DFT results

The complex formed by lithium replacing magnesium and titanium replacing magnesium in B1 MgO (charge 0, spin 1/2, about Cs symmetry, nucleus: O with 5 Mg at 2.11 to 2.13 Å and 1 Ti at 2.13 Å, 2.13 Å from the atom with the most spin) was studied in HSE06 hybrid DFT, where its ¹⁷O A-tensor eigenvalue of smallest magnitude equals 4.24 MHz, its oxygen-17 hyperfine interaction tensor eigenvalue with the middle absolute value equals 4.52 MHz, its principal component of A(¹⁷O) with the largest absolute value equals -5.97 MHz and its core contribution to the ¹⁷O Fermi contact term equals 1.58 MHz.